Computed values

| Crystal | Symmetry | System | Functional | Remark | Result |
|---|---|---|---|---|---|
| CdCu2O4 | No. 131 | - | r2SCAN+U | - | volume 12.5 Å^3/atom |
| YSi3O2 | P-3m1 | temperature: 300 | r2SCAN | - | highest principal lattice thermal conductivity (LTC) at 300 K from an r2SCAN phonon BTE calculation 12.85 W/mK; isotope-pure κph at T = 300 K, averaged over directions (BTE, r2SCAN) 10.37 W/mK; relative weight of four-phonon processes in the scattering of heat-conducting phonons at 300 K (r2SCAN Boltzmann transport) 6.1 %; phonon mean free path at which the normalized cumulative κL reaches 0.5 (BTE with r2SCAN, T = 300 K) 19.9 nm; a-axis lattice thermal conductivity at 300 K (r2SCAN, phonon BTE) 12.85 W/mK; b-axis κl at T = 300 K obtained by solving the BTE with the r²SCAN functional 12.85 W/mK |
| Cu3Fe3Ni2 | No. 123 | - | r2SCAN | - | formation energy from the elements -0.02 eV atom⁻¹ |
| F6SnTi | No. 1 | - | r2SCAN | - | static dielectric constant κ 20.5 |
| HfMoV (121) | No. 74 | - | r2SCAN | - | E_surf 2.58 J m⁻² |
| GaLaO6RaTi | No. 146 | - | r2SCANh | - | high-frequency dielectric constant 4.86; lowest Γ-point optical vibrational wavenumber -27 cm-1; highest Γ-point phonon frequency including LO–TO splitting 742 cm-1 |
| La2OSn | No. 129 | - | r2SCAN+rVV10 | - | shear elastic modulus 32 GPa; Young's modulus of elasticity 85 GPa |
| Se3Si2Te (011) | No. 5 | - | r2SCAN+rVV10 | may be polar | E_surf 0.64 J m⁻² |
| AlCo2Rh3S8 | No. 212 | - | r2SCAN+rVV10 | - | net magnetization 0.00 μB per atom |
| Be2MgSe3 | No. 9 | - | r2SCAN+rVV10 | - | formation energy from the elements -1.06 eV atom⁻¹ |
| GaOSc4 | No. 63 | - | r2SCAN | - | 300 K resistivity of 8-nm-wide square nanowires from r2SCAN, corrected for spin-orbit interaction where applicable 103.6 μΩ·cm; τ_Drude (300 K, r2SCAN, SOC-corrected where applicable) 8.9 fs; ρph(77 K) from Ziman's formula (r2SCAN, with any SOC correction) 16.55 μΩ·cm; ωp (r2SCAN + SOC correction, if any) 2.36 eV; phonon-limited temperature coefficient of resistivity α (300 K) 0.368 % per K; resistivity anisotropy ρ_max/ρ_min (r2SCAN, with any spin-orbit correction) 1.85 |
| cryolite-type F6MnNa3 | - | - | r2SCAN+U | the magnetic order is undecided | net magnetization 0.40 μB per atom |
| AgAl2In4Li5Te12 | No. 82 | - | Meep, on r2SCAN with the gap of HSE06 | - | wire grid polarizer contrast ratio at 248 nm 51.7 dB |
| GaGe2LiN4 (010) | No. 31 | - | r2SCAN | - | E_surf 1.42 J m⁻² |
| S4SeZn5 (100) | No. 119 | - | r2SCAN | - | E_surf 0.51 J m⁻² |
| O8Tc3 | No. 65 | - | r2SCAN | - | ρ 4.97 g/cm^3; formation energy with respect to competing phases 34 meV atom⁻¹; cohesive energy of the solid 5.26 eV atom⁻¹; density of states at the Fermi energy 0.27 per eV per atom |
| Al2Mg4Te7 | No. 4 | - | HSE06 | - | computed minimum direct band gap 2.91 eV |
| HgNa4P2 | No. 166 | - | an independent-particle absorption spectrum (r2SCAN, shifted to HSE06+D3's gap) | - | computed blueshift of the optical absorption onset from the electronic band gap 0.61 eV |
| FeNiSi4 | No. 123 | - | r2SCAN | - | volume 12.7 Å^3/atom |
| B2CsHfO9RbW | No. 9 | - | r2SCAN | - | volume 18.6 Å^3/atom |
| tetragonal CsAuCl3 perovskite | I4/mmm | - | HSE06 | - | computed minimum direct band gap 1.02 eV |
| AlCuNi2 | No. 139 | - | phonons alone in r2SCAN, at 300 K | - | mean free path of conduction electrons at 300 K with the r2SCAN meta-GGA 25.1 nm |
| YAc3Be4O10 | P1 | - | r2SCAN | - | volume 11.8 Å^3/atom |
| Be3P2 | P42/mcm | - | r2SCAN | - | net magnetization 0.00 μB per atom |
| CdSe2Zn | No. 156 | carriers: electrons | a thermal average over PBEsol's bands (fitted to HSE06's) | - | m*_cond (electrons, HSE06 bands) 0.134 m_e |
| SeSn2Te | No. 11 | temperature: 900, bands: hse06, carriers: electrons, doping: 19 | strained cells' stresses (r2SCAN+rVV10) | - | P-wave modulus M as provided to AMSET 51 GPa |
| CsScO2 | P21/c | - | r2SCAN+rVV10 | - | volume 21.7 Å^3/atom |
| CdSeS | P213 | temperature: 600, bands: hse06, carriers: holes, doping: 19 | strained cells' stresses (r2SCAN+rVV10) | - | P-wave modulus M as provided to AMSET 98 GPa |
| Al4Ga3I16Tl | No. 1 | - | r2SCAN | - | shear elastic modulus 3 GPa; Young's modulus of elasticity 7 GPa |
| Be2SiO4 | I-42d | temperature: 1000 | r2SCAN | - | highest principal lattice thermal conductivity (LTC) at 1000 K from an r2SCAN phonon BTE calculation 18.89 W/mK; isotope-pure κph at T = 1000 K, averaged over directions (BTE, r2SCAN) 18.72 W/mK; relative weight of four-phonon processes in the scattering of heat-conducting phonons at 1000 K (r2SCAN Boltzmann transport) 8.7 %; phonon mean free path at which the normalized cumulative κL reaches 0.5 (BTE with r2SCAN, T = 1000 K) 20.1 nm; a-axis lattice thermal conductivity at 1000 K (r2SCAN, phonon BTE) 18.89 W/mK; b-axis κl at T = 1000 K obtained by solving the BTE with the r²SCAN functional 18.89 W/mK |
| Hf2B3 | Cmcm | - | r2SCAN+rVV10 | - | volume 11.0 Å^3/atom |
| K5Li2Sr2Te3 | No. 164 | spin-orbit: if heavy | Ziman's formula (on r2SCAN's electron-phonon coupling, with PBEsol's spin-orbit correction) | - | r2SCAN phonon-limited temperature coefficient of resistivity α at 300 K with any correction for spin-orbit coupling 0.350 % per K |